Simulation summary

## SnPbHg₂ in No. 65
PW91 results
remark: doubtful: it includes the strain energy of another functional's geometry
energy relative to the composition-weighted average of Pb₃Sn and Hg₃Sn in their C2/m forms: -6.939 meV per atom